Calculated properties

Cs2LiCu3F12 (R-3m) by r²SCAN -> largest atomic moment 1.17 μB, magnetisation 0.00 T, lead of parallel spins over the best other order -95 meV per magnetic atom
LaAcFe2O6 (R-3) by r²SCAN+U -> formation energy -2.8 eV/atom
Cu2S (Cmcm) by HSE -> calculated band gap 0.6 eV; vs measured: Cu2S (phase not stated): band gap = 1.2 eV
RbTlBr3 (C2/m) by r²SCAN+rVV10 -> formation energy -1.2 eV/atom
Sr2CuTaO6 (C2/m) by HSE -> formation energy -2.4 eV/atom
La2AuO2F3 (C2/m) by HSE -> net magnetic moment 0.0 μB/atom
NaSrGdCl6 (P3) by r²SCAN+rVV10 -> calculated least direct gap 3.45 eV
BaZn2Al2 (I4/mmm) by r²SCAN+rVV10 -> net magnetic moment 0.0 μB/atom
LaNiSi3 (I4mm) by r²SCAN -> bulk modulus 115 GPa
BaInO2Cl (P4mm) by r²SCAN+rVV10 -> net magnetic moment 0.0 μB/atom
spinel Cu2GeO4 by GGA-PBEsol -> volume 11 Å³/atom
Be11B2C5 (P3m1) by r²SCAN+rVV10 -> formation energy -0.2 eV/atom
Na2TiTeO6 (P21/c) by r²SCANh -> calculated band gap 3.5 eV
CrAsO4 (Cm) by r²SCAN+U -> volume 10 Å³/atom
Hf2SnO6 (P21/c) by r²SCANh -> formation energy -3.1 eV/atom
NaTa2BS2 (P-3m1) by r²SCAN -> net magnetic moment 0.0 μB/atom